With DFT-r2SCAN, we obtain for HfCoNiSi2 (space group I-4m2) a DOS at E$_{F}$ with SOC of 0.34 per eV per atom and an atomization energy per atom with SOC of 5.63 eV per atom. With DFT-r2SCAN, we obtain for Y$_{2}$RuAu (space group Fm-3m, cubic) a DOS at E$_{F}$ with SOC of 0.56 per eV per atom. With r²SCAN+rVV10, we obtain for monoclinic RhTl3Cl7 (space group Cm) a DOS at E$_{F}$ with SOC of 0.64 per eV per atom. With DFT-r2SCAN, we obtain for Mg$_{4}$Pt$_{2}$GaSi (space group P-6m2, hexagonal) a DOS at E$_{F}$ with SOC of 0.15 per eV per atom. Calculations on LaCo2Sn2 (space group P4/nmm) with DFT-r2SCAN yield a DOS at E$_{F}$ with SOC of 0.63 per eV per atom. Calculations on Zr$_{4}$PtAg (space group P4/mmm, tetragonal) with DFT-r2SCAN yield a DOS at E$_{F}$ with SOC of 0.49 per eV per atom. Calculations on Ca$_{2}$CuIn$_{6}$Sn$_{2}$ (space group P4/mmm, tetragonal) with DFT-r2SCAN yield a DOS at E$_{F}$ with SOC of 0.47 per eV per atom. With DFT-r2SCAN, we obtain for CaLa$_{2}$Au$_{3}$ (space group P4/mmm, tetragonal) a DOS at E$_{F}$ with SOC of 0.66 per eV per atom. With DFT-r2SCAN, we obtain for HfTiGe4 (space group Amm2) a DOS at E$_{F}$ with SOC of 0.27 per eV per atom. With DFT-r2SCAN, we obtain for Ca2AuIn8 (space group P4/mmm) a DOS at E$_{F}$ with SOC of 0.42 per eV per atom. With DFT-r2SCAN, we obtain for Sc$_{5}$Ir$_{4}$Cu (space group P4/mmm, tetragonal) a DOS at E$_{F}$ with SOC of 0.30 per eV per atom and an atomization energy per atom with SOC of 5.90 eV per atom. Calculations on CrPd$_{5}$Te (space group P4/mmm, tetragonal) with DFT-r2SCAN yield a DOS at E$_{F}$ with SOC of 0.68 per eV per atom. Calculations on Pd5Pt2Al (space group Pbam) with DFT-r2SCAN yield a DOS at E$_{F}$ with SOC of 1.02 per eV per atom. With DFT-r2SCAN, we obtain for Na$_{3}$Np$_{2}$ZrS$_{6}$ (space group C2/m, monoclinic) a DOS at E$_{F}$ with SOC of 0.28 per eV per atom. With DFT-r2SCAN, we obtain for UAl$_{2}$Si (space group P4/mmm, tetragonal) a DOS at E$_{F}$ with SOC of 0.51 per eV per atom. With DFT-r2SCAN, we obtain for Pu$_{3}$Au$_{4}$Zn$_{2}$ (space group C2/m, monoclinic) a DOS at E$_{F}$ with SOC of 0.71 per eV per atom. With DFT-r2SCAN, we obtain for MgHf$_{2}$Zr$_{3}$ (space group P4/mmm, tetragonal) a DOS at E$_{F}$ with SOC of 1.03 per eV per atom and an atomization energy per atom with SOC of 5.06 eV per atom. Calculations on Ta$_{2}$Mn$_{3}$Sn (space group P6$_{3}$/mmc, hexagonal) with DFT-r2SCAN yield a DOS at E$_{F}$ with SOC of 0.55 per eV per atom. With DFT-r2SCAN, we obtain for Ti2FeNiPt2Ga2 (space group P-4m2) a DOS at E$_{F}$ with SOC of 0.48 per eV per atom. Calculations on Sr2Cu4SnSb3 (space group P-4m2) with DFT-r2SCAN yield a DOS at E$_{F}$ with SOC of 0.32 per eV per atom. With DFT-r2SCAN, we obtain for La2AuIn3 (space group Pmm2) a DOS at E$_{F}$ with SOC of 0.63 per eV per atom. With DFT-r2SCAN, we obtain for Ba$_{8}$AgAu$_{4}$ (space group C2/m, monoclinic) a DOS at E$_{F}$ with SOC of 0.90 per eV per atom. Calculations on Hf4Rh5In (space group P4/mmm) with DFT-r2SCAN yield a DOS at E$_{F}$ with SOC of 0.64 per eV per atom. Calculations on Pd$_{6}$AuIn (space group C2/m, monoclinic) with DFT-r2SCAN yield a DOS at E$_{F}$ with SOC of 0.63 per eV per atom. Calculations on Hf$_{2}$Ni$_{6}$Ge (space group P-3m1, trigonal) with DFT-r2SCAN yield a DOS at E$_{F}$ with SOC of 0.61 per eV per atom. With r²SCAN+rVV10, we obtain for V$_{3}$InSb$_{5}$ (space group P6/mmm, hexagonal) a DOS at E$_{F}$ with SOC of 0.51 per eV per atom. With DFT-r2SCAN, we obtain for Ba$_{2}$Ag$_{4}$Sn$_{3}$Bi (space group P-4m2, tetragonal) a DOS at E$_{F}$ with SOC of 0.46 per eV per atom. Calculations on VRh6Sn (space group P4/mmm) with DFT-r2SCAN yield a DOS at E$_{F}$ with SOC of 0.60 per eV per atom. Calculations on Ta$_{6}$Mo (space group R-3m, rhombohedral) with DFT-r2SCAN yield a DOS at E$_{F}$ with SOC of 1.12 per eV per atom. With DFT-r2SCAN, we obtain for Zn2PbAs2 (space group P-3m1) a DOS at E$_{F}$ with SOC of 0.09 per eV per atom. With DFT-r2SCAN, we obtain for PdPt2Au8 (space group C2/m) a DOS at E$_{F}$ with SOC of 0.32 per eV per atom. Calculations on Ti5B2Sb (space group I4/mcm) with DFT-r2SCAN yield a DOS at E$_{F}$ with SOC of 0.88 per eV per atom.